DFT results

| formula | space group | theory | bulk modulus B [GPa] |
|---|---|---|---|
| Ag4Ba3 | Immm, orthorhombic | r2SCAN+rVV10 | 27 |
| Co7CaSi3 | P4/nmm, tetragonal | r²SCAN | 89 |
| Cu9Ni2La3 | Immm, orthorhombic | r²SCAN | 92 |
| Ti8Na2Cs3O18 | Pm, monoclinic | r²SCAN | 65 |
| barium fluorosilicate | R-3m, rhombohedral | r²SCAN | 63 |
| GeAs2Te4 | R-3m, rhombohedral | r2SCAN+D4 | 37 |
| Ca2NiAu | Pmma | r²SCAN | 50 |
| ScCs3As2 | Ibam, orthorhombic | r²SCAN | 16 |
| W8MnCu6PbO32 | P1, triclinic | r2SCAN+U | 116 |
| HfMgGd2O6 | P21/m, monoclinic | r²SCAN | 166 |
| Hg3K2S4 | Pbcn, orthorhombic | r2SCAN+rVV10 | 30 |
| Hf12PbGe5C6 | P-62m | r²SCAN | 160 |